Simulation summary

Within PBE, the (110) facet of fcc Ru (thickness t = 5.3 Å) is found to have a N(E) within ~0.2 eV of EF of 1.367 states/eV per atom.
The (100) facet of Au1 Pd1 in P4/nmm (thickness t = 8.6 Å) was studied in r2SCAN, where its N(E) within ~0.2 eV of EF equals 0.910 states/eV per atom.